S substituting for Si at the metastable form of the coincidence interface of Si-terminated NiSi2(111) with O-terminated α-quartz SiO2(0001), most stable site, one solute atom per 0.88 nm², matched at 7:4 surface cells, rotated by 19.1°, SiO2 strained by 2.4% and 2.4% by DFT-r2SCAN (remark: an idealized interface, with no sites tried inside the SiO2; the partner has distorted; the clean interface may be only metastable; the two sides sheared, so it depends on the coverage) -> nearest Si neighbor distance of the S solute 2.13 Å, nearest O neighbor distance of the S solute 2.89 Å, Bader charge of the S solute -1.36 e, V_Vor(S solute) 20.1 Å3